Computed values

Q: What does r2SCAN+rVV10 give for the (11-20) face of rhombohedral InYTeSe [R3m] (InYTeSe termination above InYTeSe, from the bulk band edges)?
A: The ionisation energy is 3.8 eV.

Q: What does DFT-HSE06 give for the (001) face of K2NiF4-type Ca$_{2}$SiO$_{4}$ (O termination above Ca, from the bulk band edges)?
A: The ionisation energy is 4.8 eV.